Simulation summary

We ran r2SCAN+rVV10 on InTaSe2 (#187) (wavelength: 633, thickness: 10) and found that its plasma energy (minimum over polarisation directions) is 2.94 eV, its second-largest principal plasma energy ħω_p as a fraction of the largest is 1, its spectral reflectance at 633 nm is 45 %, its plasmonic quality factor −ε1/ε2 at 633 nm is 0.00, its color coordinate L* is 68 and its CIELAB a* is 5. When Sc3Sb2 (P4/nmm) (wavelength: 633, thickness: 10) is calculated with r2SCAN+rVV10, the plasma energy (minimum over polarisation directions) is 1.40 eV, the second-largest principal plasma energy ħω_p as a fraction of the largest is 1, the spectral reflectance at 633 nm is 38 %, the plasmonic quality factor −ε1/ε2 at 633 nm is 0.00, the color coordinate L* is 68 and the CIELAB a* is 1.